Calculated properties

We ran r2SCAN+D4 on Ga8Sb3Se8 (P-3) and found that its energy of formation is -0.55 eV per atom.